{"compound": "BaTi(PO4)2", "space_group": "P-3m1", "method": "r2SCAN", "ΔE(VB1–VB2) [eV]": 0.00}
{"compound": "Ni9Sn2S2", "space_group": "I-4m2", "method": "r2SCAN", "reflectivity for light of wavelength 450 nm [%]": 49, "reflectivity for light of wavelength 550 nm [%]": 61, "reflectivity for light of wavelength 633 nm [%]": 69, "reflectivity for light of wavelength 650 nm [%]": 69}
{"compound": "NaPtIn5", "space_group": "P4/mmm", "method": "r2SCAN", "L*": 90, "CIELAB a*": -3, "b*": 6, "C*ab": 6}
{"compound": "Sc2MgGa9", "space_group": "P4/mmm", "method": "r2SCAN", "remark": "metallic, and in good metals electrons carry most of the heat", "B/G ratio": 3.25, "longitudinal wave velocity [km s⁻¹]": 4.17, "transverse sound velocity [km s⁻¹]": 1.95, "average speed of sound [km s⁻¹]": 2.19, "ΘD [K]": 253, "minimum lattice contribution to the thermal conductivity [W/m·K]": 0.67}
{"compound": "ScRuSi2", "space_group": "Pnma", "method": "r2SCAN", "avg. Bader vol. (Sc) [Å³]": 10.4, "avg. Bader vol. (Ru) [Å³]": 19.2, "avg. Bader vol. (Si) [Å³]": 16.1}
{"compound": "GeSbSe", "space_group": "C2/m", "method": "r2SCAN+rVV10 shifted to the HSE06 gap", "nb(589 nm)": 3.79, "589 nm refractive index for polarization 8° off the c-axis": 4.24, "principal refractive index at 589 nm (axis close to the bc-plane normal)": 4.45}
{"compound": "Sc3Au4Sn4", "space_group": "Immm", "method": "r2SCAN", "per-atom electron population of the occupied Sc(3d) states": 1.8, "normalized first moment of the occupied Sc 3d projected density of states about EF [eV]": -1.93, "per-atom electron population of the occupied Au(5d) states": 9.6, "normalized first moment of the occupied Au 5d projected density of states about EF [eV]": -5.42, "per-atom electron population of the occupied Sn(5s) states": 1.5, "normalized first moment of the occupied Sn 5s projected density of states about EF [eV]": -8.18}
{"compound": "C4H20B20Te4", "space_group": "P-1", "method": "r2SCAN+rVV10", "stiffness coefficient c24 [GPa]": 4.1, "stiffness coefficient c25 [GPa]": -1.5, "stiffness coefficient c26 [GPa]": -1.3, "stiffness coefficient c34 [GPa]": 3.5, "stiffness coefficient c35 [GPa]": -2.5, "stiffness coefficient c36 [GPa]": -2.7}
{"compound": "CsSr2PaS5", "space_group": "Immm", "method": "r2SCAN+rVV10", "minimum protactinium–sulfur bond distance d_min [Å]": 2.58, "minimum strontium–sulfur bond distance d_min [Å]": 2.92, "minimum cesium–sulfur bond distance d_min [Å]": 3.77}
{"compound": "SrMg5Sn2", "space_group": "Immm", "method": "r2SCAN", "average volume per atom [Å^3/atom]": 26.5}
{"compound": "Ir3Si7", "space_group": "Im-3m", "method": "r2SCAN", "band-gap shift per unit pressure [meV/GPa]": 4.8, "theoretical band gap volume deformation potential [eV]": -0.98, "theoretical change in the smallest direct energy gap per unit volumetric strain [eV]": -0.82, "bulk modulus −V(∂P/∂V) [GPa]": 206}
{"compound": "C20H15NO3", "space_group": "P-1", "method": "r2SCAN+rVV10 shifted to the HSE06 gap", "principal refractive index at 589 nm (axis close to the bc-plane normal)": 1.73, "589 nm refractive index for polarization 25° off the c-axis": 2.11, "n(589 nm) at 41° from the b axis": 2.27}